According to r2SCAN fit to orders, Ba3MgMn6Cu2As6Te2 in Imm2 (transition: Curie) has a mean-field Curie temperature from energy mapping of 1160 K, a θ_CW (fit to energies of magnetic configurations) of -2097 K and a magnon bandwidth from energy mapping of 175 meV.